According to HSE, Zn2Ir2B(100) surface (P4/mbm, No. 127) (5.7 Å thick) has a work function of 4.3 eV.

At the HSE level, Zn4Rh4NbHf15 (I4mm, No. 107) shows a density of states within about 0.4 eV of the Fermi level of 0.478 states/eV per atom.

According to r2SCAN+rVV10, Cu substituting for Si in HfNi2Si2 (I4/mmm) (1 in 10) (remark: doubtful: it includes the strain energy of another functional's geometry) has a substitution energy of 1.9 eV.

At the HSE level, ordered Sc0.5In0.25Al0.25N(110) surface (P4mm, No. 99) (6.7 Å thick) shows a mean distance to the nearest neighbour of 2.103 Å, a distance between the film's outermost nuclei of 4.664 Å and a shortest distance between two atoms of 1.946 Å.

According to r²SCAN, Sn5GaMg4(110) surface (P4/mmm, No. 123) (7.1 Å thick) has a density of states within about 0.2 eV of the Fermi level of 0.439 states/eV per atom.

At the r²SCAN level, a (001) film of AuCuIn (about 14 Å thick (on the ordered crystal's own axes), with Al for the outermost In) shows a work function of 4.7 eV.

According to HSE, P at the Ge position in scheelite-type hafnium germanate (on 1 of 8 sublattice sites) has a theoretical widest gap near the Fermi level of 5.751 eV and a theoretical gap between filled and empty levels of 0.000 eV.

At the rev-vdW-DF2 level, a sheet of indium(III) bromide (C2/m, No. 12) (1-layer slab) shows an ionization energy of 7.4 eV.